LDA run on beta-Sn (I41/amd) finished: density of states within about 0.2 eV of the Fermi level = 0.488 states/eV per atom, mean Fermi velocity = 12.38 10⁵ m/s
HSE06 run on Ga4N3Sb (P3m1), on the lattice of Ga4N3As finished: density of states within about 0.2 eV of the Fermi level = 0.209 states/eV per atom
r²SCAN run on anti-CdI2-type Ti2O finished: density of states within about 0.2 eV of the Fermi level = 0.323 states/eV per atom, mean Fermi velocity = 4.237 10⁵ m/s, shear modulus (Hill average) = 120.5 GPa, Young's modulus (Hill average) = 300.5 GPa, elastic constant C11 = 362.5 GPa, elastic constant C12 = 99.04 GPa
LDA run on tetragonal MgSi4 (I4/m) finished: density of states within about 0.2 eV of the Fermi level = 0.373 states/eV per atom
WC run on tetragonal ZrMo2N (P4/nmm) finished: density of states within about 0.2 eV of the Fermi level = 0.541 states/eV per atom
PBEsol run on tetragonal LaCuP2 (I-4m2), on the lattice of YCuP2 finished: density of states within about 0.2 eV of the Fermi level = 0.231 states/eV per atom, mean Fermi velocity = 4.695 10⁵ m/s
r²SCAN+rVV10+SOC run on monoclinic Sc4AsSb2Bi (P2/m), -2.4% biaxial strain in the (001) plane finished: density of states within about 0.2 eV of the Fermi level = 0.168 states/eV per atom
r²SCAN run on WZnAl2 (I-4m2), +2% biaxial strain in the (001) plane finished: density of states within about 0.2 eV of the Fermi level = 0.126 states/eV per atom, energy relative to the unstrained cell = 12.89 meV/atom, mean in-plane stress, positive in tension = 6.827 GPa